amorphous In-Zn oxide (In:Zn = 1:3), O atom (bonded to 2 In and 2 Zn; 2.58 Å from the defect) at an O vacancy holding one H (charge -1; as H on metal; the missing O was bonded to 2 In and 2 Zn; nearest metals Zn at 1.9 Å, In at 1.9 Å, Zn at 2.1 Å, In at 2.4 Å and Zn at 2.7 Å) by LAK on r2SCAN geometries (remark: such values missed their lab check; a learned potential made the glass; it may ionize in a larger cell; metals trap two of the electrons, and in HSE06 such forms are almost never as stable as charge +1) -> quadrupole coupling C_Q of ¹⁷O 3.41 MHz
the reaction chd* → cyclo[CH2CHCHCHCHCH]* + H* on Ru(0001) precovered with 1.3 hfac per nm², 1.59 nm² cell, chd: 1,3-cyclohexadiene, hfac: hexafluoroacetylacetonate by RPBE//rev-vdW-DF2 (remark: any barrier to entering the layer is left out) -> energy of the transition state relative to the gas-phase reactant -0.70 eV